Computed values

* Cu₂Ga₂Se₃S (No. 5), at 3 GPa: HSE06 lattice parameter along the a axis 12.10 Å, b lattice parameter 5.515 Å, c 5.489 Å, D_calc 5.427 g/cm^3, mean NN distance 2.322 Å, shortest S nearest-neighbour distance 2.270 Å